Simulation summary

With LAK on r2SCAN geometries, we obtain for an O atom (neighbours Ga at 1.82 Å (which has 3 O), In at 2.09 Å (5 O), In at 2.14 Å (5 O); 3.21 Å from the defect) at an O vacancy holding one H (charge 0; as H on metal; the missing O was bonded to 1 Ga and 2 Zn; nearest metals Ga at 1.7 Å, Zn at 1.8 Å, Zn at 1.8 Å, In at 3.1 Å and Zn at 3.5 Å) in a-InGaZnO4 at a low density of 5.24 g/cm³ (remark: a learned potential made the glass; it may ionize in a larger cell; this form is never the stable one in HSE06) a s contribution to the local spin moment in the PAW sphere of 0.004 electrons and a p spin population ρ_p inside the atom's PAW sphere of 0.038 electrons.